Simulation summary

* MnSr2O2Cl2 [#139], -0.8% [001] uniaxial strain: r²SCAN+rVV10 magnetic moment 0.71 μB per atom
* MnPbF6 [#166]: LDA+U magnetic moment 0.38 μB per atom